Calculated properties

formula  symmetry  theory  net moment [μB/atom]
Ba₂InNbO₆ (barium indium niobate)  Fm3̄m  HSE06 hybrid DFT  0.00
Cs₂PdCl₂F₂  Cmmm  r2SCAN+rVV10  0.00